Simulation summary

* ferroelectric o-phase (Pca21) Hf0.5Zr0.5O2 (001) layer between two grounded N-terminated TiN (111) contacts, 8 cation planes thick, ordered alloy, rock-salt TiN strained to fit the film, abrupt single-domain model, polarization counted from cubic fluorite, with 1/2 H added for each outermost cation at its top interface, polarized away from the top interface: r2SCAN+rVV10 (remark: the same calculation in HSE06 missed its lab check; an electrode reconstructed) Φ_n (P pointing away from the interface) 2.03 eV, E_C − E_F at the interface that the polarisation points towards 4.32 eV, p-type Schottky barrier with polarisation pointing away from the interface 2.64 eV, Φ_p (P pointing toward the interface) 0.35 eV
* a shorted capacitor of tetragonal (P42/nmc) ZrO2 (100) between Ta-ended TaN(111) electrodes, 8 cation planes thick, clamped to the polar phase's lattice, pseudocubic indices, fourfold axis in the plane along the polar phase's long axis, rock-salt TaN strained to fit the film, abrupt single-domain model: TASK on r2SCAN+rVV10 geometries (remark: the same calculation in HSE06 missed its lab check; an electrode reconstructed) average electron Schottky barrier of the top and bottom interfaces 0.70 eV, mean VBO of the two electrode interfaces (E_F − E_V) 4.64 eV
* hexagonal wurtzite Zn0.67Mg0.33O(0001) slab between the Al-terminated (001) surfaces of two CoAl electrodes shorted together, 8 cation planes thick, ordered alloy with zigzag chains of the rarer cation, CsCl-type CoAl strained to fit the film, single domain: HSE06 band edges on the r2SCAN+rVV10 line-up (remark: this method missed its lab check; an interface reacted; sensitive to the k-mesh; carriers spilled into the film in r2SCAN+rVV10, so barriers and fields reflect a pinned band edge, not the interface) Φ_n (P pointing away from the interface) -0.02 eV, E_C − E_F at the interface that the polarisation points towards -0.19 eV, p-type Schottky barrier with polarisation pointing away from the interface 3.48 eV, Φ_p (P pointing toward the interface) 3.65 eV
* ferroelectric o-phase (Pca21) Hf0.5Zr0.5O2 (001) layer between two grounded O-terminated RuO2 (100) contacts, 8 cation planes thick, ordered alloy, rutile RuO2 strained to fit the film, abrupt single-domain model, polarization counted from cubic fluorite, with 1/2 N added for each outermost cation at its top interface, polarized toward the top interface: HSE06 band edges on the r2SCAN+rVV10 line-up (remark: this method missed its lab check; sensitive to spin) Φ_n (P pointing away from the interface) 4.13 eV, E_C − E_F at the interface that the polarisation points towards 3.78 eV, p-type Schottky barrier with polarisation pointing away from the interface 1.69 eV, Φ_p (P pointing toward the interface) 2.05 eV